Computed values

With DFT-r2SCAN, we obtain for a (10-13)-oriented ZrCuSn surface in P6_3/mmc an E_surf of 1.42 J/m².
With DFT-r2SCAN, we obtain for the (100) surface of Ir2Ga in Pm an E_surf of 1.92 J/m².
Calculations on a (001)-oriented CdBeSiS4 surface in I-4 (another cut) with r2SCAN+rVV10 (remark: may be polar) yield an E_surf of 1.39 J/m².
Calculations on a (211)-oriented BaSr2TiO5 surface in P4/ncc with r2SCAN+U (remark: perhaps lowered by a distortion) yield an E_surf of 1.02 J/m².
With DFT-r2SCAN, we obtain for the (110) surface of bismuth oxide (Bi2O3) in I2_13 an E_surf of 0.18 J/m².
With DFT-r2SCAN, we obtain for a (11-2)-oriented LiMnS2 surface in C2/m an E_surf of 0.32 J/m².
With DFT-r2SCAN, we obtain for a (201)-oriented CdBe3Se4 surface in P2_1 an E_surf of 0.43 J/m².
Calculations on the (111) surface of lead zirconate (PbZrO3) in Pnma with DFT-r2SCAN yield an E_surf of 1.02 J/m².